crystal & system & method & result \\
\hline
polar orthorhombic (Pca21) ZrO2 with Ce on 18.8% of the cation sites & stress-free, one quasi-random Zr26Ce6O64 cell & r2SCAN+rVV10 & Q$_{Bader}$(Ce), mean 2.41 e; Q$_{Bader}$(Zr), mean 2.69 e; Q$_{Bader}$(O), mean -1.32 e \\
antipolar orthorhombic (Pbca) HfO$_2$ doped with 3.12 cat.% Ce & stress-free, one quasi-random Hf31CeO64 cell & r2SCAN+rVV10 & Q$_{Bader}$(Ce), mean 2.41 e; Q$_{Bader}$(Hf), mean 2.73 e; Q$_{Bader}$(O), mean -1.36 e \\
Ce-doped polar orthorhombic Hf$_{0.5}$Zr$_{0.5}$O$_2$ (Pca2₁) with Ce on 6.25% of cation sites & (001) film at 0% biaxial strain, one quasi-random Hf15Zr15Ce2O64 cell & r2SCAN+rVV10 & Q$_{Bader}$(Ce), mean 2.41 e; Q$_{Bader}$(Hf), mean 2.73 e; Q$_{Bader}$(Zr), mean 2.69 e; Q$_{Bader}$(O), mean -1.35 e \\
Ce-doped polar orthorhombic HfO$_2$ (Pca2₁) with Ce on 6.25% of cation sites & (111) film at -3% biaxial strain, one quasi-random Hf30Ce2O64 cell & r2SCAN+rVV10 & Q$_{Bader}$(Ce), mean 2.41 e; Q$_{Bader}$(Hf), mean 2.72 e; Q$_{Bader}$(O), mean -1.35 e \\
monoclinic HfO$_2$ (space group P21/c) with cerium at a cation fraction of 12.5% filling one adjacent cation plane after another, the planes being normal to the polar phase's a axis & stress-free, Hf28Ce4O64 cell & r2SCAN+rVV10 & Q$_{Bader}$(Ce), mean 2.41 e; Q$_{Bader}$(Hf), mean 2.72 e; Q$_{Bader}$(O), mean -1.34 e \\
t-phase ZrO$_2$ (space group P42/nmc) with 6.25 cation% Ce & clamped to the polar phase's (001) plane at -1% biaxial strain, in its own lowest orientation, one quasi-random Zr30Ce2O64 cell & r2SCAN+rVV10 & Q$_{Bader}$(Ce), mean 2.42 e; Q$_{Bader}$(Zr), mean 2.69 e; Q$_{Bader}$(O), mean -1.34 e \\
t-phase ZrO$_2$ (space group P42/nmc) with 25 cation% Ce & stress-free, one quasi-random Zr24Ce8O64 cell & r2SCAN+rVV10 & Q$_{Bader}$(Ce), mean 2.41 e; Q$_{Bader}$(Zr), mean 2.69 e; Q$_{Bader}$(O), mean -1.31 e \\
Ce-doped polar orthorhombic ZrO$_2$ (Pca2₁) with Ce on 3.12% of cation sites & stress-free, one quasi-random Zr31CeO64 cell & r2SCAN+rVV10 & Q$_{Bader}$(Ce), mean 2.41 e; Q$_{Bader}$(Zr), mean 2.69 e; Q$_{Bader}$(O), mean -1.34 e \\
Ce-doped o-ZrO$_2$ (Pca2₁) at 12.5% cation substitution with clustered dopants & stress-free, Zr28Ce4O64 cell & r2SCAN+rVV10 & Q$_{Bader}$(Ce), mean 2.42 e; Q$_{Bader}$(Zr), mean 2.69 e; Q$_{Bader}$(O), mean -1.33 e \\
non-polar orthorhombic (Pbcn) HfO2 with Ce on 9.38% of the cation sites & stress-free, one quasi-random Hf29Ce3O64 cell & r2SCAN+rVV10 & Q$_{Bader}$(Ce), mean 2.44 e; Q$_{Bader}$(Hf), mean 2.74 e; Q$_{Bader}$(O), mean -1.35 e \\
monoclinic HfO$_2$ (P21/c) alloyed with Ce at 12.5% of the metal sites & stress-free, one quasi-random Hf28Ce4O64 cell & r2SCAN+rVV10 & Q$_{Bader}$(Ce), mean 2.41 e; Q$_{Bader}$(Hf), mean 2.72 e; Q$_{Bader}$(O), mean -1.34 e \\
antipolar orthorhombic (Pbca) ZrO$_2$ doped with 12.5 cat.% Ce & stress-free, one quasi-random Zr28Ce4O64 cell & r2SCAN+rVV10 & Q$_{Bader}$(Ce), mean 2.41 e; Q$_{Bader}$(Zr), mean 2.69 e; Q$_{Bader}$(O), mean -1.33 e \\
non-polar orthorhombic (Pbcn) HfO2 with Ce on 6.25% of the cation sites & stress-free, one quasi-random Hf30Ce2O64 cell & r2SCAN+rVV10 & Q$_{Bader}$(Ce), mean 2.44 e; Q$_{Bader}$(Hf), mean 2.74 e; Q$_{Bader}$(O), mean -1.36 e \\
monoclinic (P21/c) Hf0.5Zr0.5O2 with Ce on 12.5% of the cation sites & clamped to the polar phase's (111) plane at +2% biaxial strain, in its own lowest orientation, one quasi-random Hf14Zr14Ce4O64 cell & r2SCAN+rVV10 & Q$_{Bader}$(Ce), mean 2.40 e; Q$_{Bader}$(Hf), mean 2.72 e; Q$_{Bader}$(Zr), mean 2.68 e; Q$_{Bader}$(O), mean -1.33 e \\
antipolar orthorhombic (Pbca) Hf$_{0.5}$Zr$_{0.5}$O$_2$ doped with 25 cat.% Ce & stress-free, one quasi-random Hf12Zr12Ce8O64 cell & r2SCAN+rVV10 & Q$_{Bader}$(Ce), mean 2.41 e; Q$_{Bader}$(Hf), mean 2.73 e; Q$_{Bader}$(Zr), mean 2.69 e; Q$_{Bader}$(O), mean -1.32 e \\
monoclinic Hf$_{0.5}$Zr$_{0.5}$O$_2$ (P21/c) alloyed with Ce at 6.25% of the metal sites & stress-free, one quasi-random Hf15Zr15Ce2O64 cell & r2SCAN+rVV10 & Q$_{Bader}$(Ce), mean 2.41 e; Q$_{Bader}$(Hf), mean 2.72 e; Q$_{Bader}$(Zr), mean 2.68 e; Q$_{Bader}$(O), mean -1.34 e \\